| Compound | System | Method | Remark | Result |
|---|---|---|---|---|
| isolated slab with 6 metal-atom layers built from bulk P21/c HfO2 in the (001) orientation | pristine surfaces, ε_biaxial = -1.5% | HSE06 on r2SCAN+rVV10 geometries | not checked against measurements | surface energy (mean of both faces, relative to the equally strained crystal) 1.54 J/m²; E − E_bulk(monoclinic P21/c, unstrained) 432.9 meV per cation; energy of the equally strained parent crystal relative to the unstrained bulk monoclinic (P21/c) phase 21.8 meV per cation; absolute vacuum-level difference between the two surfaces 0.00 eV |
| freestanding Hf0.5Zr0.5O2 membrane with (010) faces and 6 cation layers, derived from the polar oIII polymorph (Pca2_1) | polarization along c, alternating Hf/Zr cation planes, biaxially strained by +1.5%, bare surfaces | one-shot HSE06 on r2SCAN+rVV10 orbitals and geometries | not checked against measurements; it may have no barrier to the lower form; only metastable | surface energy (mean of both faces, relative to the equally strained crystal) 1.76 J/m²; E − E_bulk(monoclinic P21/c, unstrained) 584.5 meV per cation |
| isolated slab with 10 metal-atom layers built from bulk P21/c ZrO2 in the (111) orientation | clean slab | PBEsol on r2SCAN+rVV10 geometries | not checked against measurements | surface energy (mean of both faces) 1.28 J/m²; E − E(bulk monoclinic P21/c) 197.7 meV per cation; absolute vacuum-level difference between the two surfaces 0.00 eV |